Calculated properties

orthorhombic OsRuCsO6 (Imma, No. 74) by r2SCAN → Bader volume averaged over Cs sites 34.1 Å3, Bader volume averaged over Ru sites 10.0 Å3, Bader volume averaged over Os sites 9.7 Å3, Bader volume averaged over O sites 12.8 Å3
tetragonal RuNb2B2 (P4/mbm, No. 127) by r2SCAN → Bader volume averaged over Nb sites 11.9 Å3, Bader volume averaged over Ru sites 15.8 Å3, Bader volume averaged over B sites 9.8 Å3
KAg2CuSe2 (C2/m) by r2SCAN → Bader volume averaged over K sites 21.6 Å3, Bader volume averaged over Ag sites 19.1 Å3, Bader volume averaged over Cu sites 15.2 Å3, Bader volume averaged over Se sites 30.6 Å3
trigonal Sn2Au3 (P-3m1, No. 164) by r2SCAN → Bader volume averaged over Au sites 23.2 Å3, Bader volume averaged over Sn sites 21.3 Å3
cubic GaCuCoV (F-43m, No. 216) by r2SCAN → Bader volume averaged over V sites 10.0 Å3, Bader volume averaged over Co sites 13.3 Å3, Bader volume averaged over Cu sites 12.1 Å3, Bader volume averaged over Ga sites 12.8 Å3
orthorhombic Ir3Co3Ta2 (Pmmm, No. 47) by r2SCAN → Bader volume averaged over Ta sites 11.8 Å3, Bader volume averaged over Co sites 11.1 Å3, Bader volume averaged over Ir sites 17.3 Å3
orthorhombic PtNi3Y4 (Pmm2, No. 25) by r2SCAN → Bader volume averaged over Y sites 16.5 Å3, Bader volume averaged over Ni sites 23.3 Å3, Bader volume averaged over Pt sites 29.5 Å3
InAlP2S8 (P222) by r2SCAN+rVV10 → Bader volume averaged over In sites 20.4 Å3, Bader volume averaged over Al sites 5.2 Å3, Bader volume averaged over P sites 10.8 Å3, Bader volume averaged over S sites 33.8 Å3
tetragonal ZnPdRhV (P4mm, No. 99) by r2SCAN → Bader volume averaged over V sites 9.9 Å3, Bader volume averaged over Rh sites 16.8 Å3, Bader volume averaged over Pd sites 17.4 Å3, Bader volume averaged over Zn sites 11.3 Å3
RbCmTe4 (P4/nbm) by r2SCAN+rVV10 → Bader volume averaged over Rb sites 29.8 Å3, mean atomic basin volume of curium from Bader analysis 21.5 Å3, Bader volume averaged over Te sites 40.7 Å3
monoclinic PdHgSe2 (C2/m, No. 12) by r2SCAN+rVV10 → Bader volume averaged over Hg sites 24.9 Å3, Bader volume averaged over Pd sites 19.1 Å3, Bader volume averaged over Se sites 24.4 Å3
tetragonal FeWNb2 (P4/mmm, No. 123) by r2SCAN → Bader volume averaged over Nb sites 14.7 Å3, Bader volume averaged over W sites 19.1 Å3, Bader volume averaged over Fe sites 15.1 Å3
orthorhombic PdAs (Pnma, No. 62) by r2SCAN → Bader volume averaged over Pd sites 16.5 Å3, Bader volume averaged over As sites 18.1 Å3
trigonal In2Ti4BN (P-3m1, No. 164) by r2SCAN → Bader volume averaged over Ti sites 10.6 Å3, Bader volume averaged over In sites 26.1 Å3, Bader volume averaged over B sites 14.9 Å3, Bader volume averaged over N sites 12.4 Å3
Ni6ZnIn (P4/mmm) by r2SCAN → Bader volume averaged over Ni sites 11.7 Å3, Bader volume averaged over Zn sites 10.7 Å3, Bader volume averaged over In sites 13.8 Å3
cubic CdHgAgY (F-43m, No. 216) by r2SCAN → Bader volume averaged over Y sites 15.8 Å3, Bader volume averaged over Ag sites 23.3 Å3, Bader volume averaged over Hg sites 26.7 Å3, Bader volume averaged over Cd sites 20.9 Å3